Simulation summary

rhombohedral Ca2ZrSnO6 (R3, no. 146)
functional: r²SCAN
remark: signs depend on the cell's orientation
ionic part of the EO coefficient r33: 2.74 pm/V
ionic part of the EO coefficient r22: -0.25 pm/V
ionic part of the EO coefficient r11: 0.15 pm/V
ionic part of the EO coefficient r13: 0.11 pm/V
ionic part of the EO coefficient r51: 0.10 pm/V
ionic part of the EO coefficient r41: 0.00 pm/V

trigonal lithium tetrafluoroborate (P3121, no. 152)
functional: r²SCAN
remark: signs depend on the cell's orientation
ionic part of the EO coefficient r41: 0.06 pm/V
ionic part of the EO coefficient r11: 0.05 pm/V

hexagonal SrNb4O11 (P6322, no. 182)
functional: r²SCAN
remark: signs depend on the cell's orientation
ionic part of the EO coefficient r41: -2.67 pm/V

K2SrCdSb2 (Pmc21)
functional: r2SCAN and r2SCAN+rVV10
remark: signs depend on the cell's orientation
ionic part of the EO coefficient r23: 0.78 pm/V
ionic part of the EO coefficient r42: 0.32 pm/V
ionic part of the EO coefficient r51: -0.09 pm/V
ionic part of the EO coefficient r33: 2.98 pm/V
ionic part of the EO coefficient r13: 1.09 pm/V

orthorhombic Sr2MgZrS5 (Cmc21, no. 36)
functional: r²SCAN
remark: signs depend on the cell's orientation
ionic part of the EO coefficient r51: 4.42 pm/V
ionic part of the EO coefficient r33: 2.85 pm/V
ionic part of the EO coefficient r23: 1.90 pm/V
ionic part of the EO coefficient r13: 0.69 pm/V
ionic part of the EO coefficient r42: 0.70 pm/V

Zr2NiRuSb2 (I-42d)
functional: r²SCAN
remark: signs depend on the cell's orientation
ionic part of the EO coefficient r63: 1.19 pm/V
ionic part of the EO coefficient r41: 1.00 pm/V

LiCdPO4 (Pna21)
functional: r²SCAN
remark: signs depend on the cell's orientation
ionic part of the EO coefficient r23: -1.27 pm/V
ionic part of the EO coefficient r13: -0.66 pm/V
ionic part of the EO coefficient r42: -0.25 pm/V
ionic part of the EO coefficient r33: -0.30 pm/V
ionic part of the EO coefficient r51: -0.15 pm/V

monoclinic SrSn3S4 (Pm, no. 6)
functional: r2SCAN and r2SCAN+rVV10
remark: signs depend on the cell's orientation
ionic part of the EO coefficient r33: 10.8 pm/V
ionic part of the EO coefficient r62: -3.71 pm/V
ionic part of the EO coefficient r23: -3.98 pm/V
ionic part of the EO coefficient r11: -2.24 pm/V
ionic part of the EO coefficient r31: -1.90 pm/V
ionic part of the EO coefficient r53: -1.79 pm/V